LaNdRh4Pt6 (space group Immm) | GGA-PBEsol (remark: doubtful) | formation energy referenced to the Cmmm phases of LaRh₂Pt₃ and NdRh₂Pt₃ 7.053 meV per atom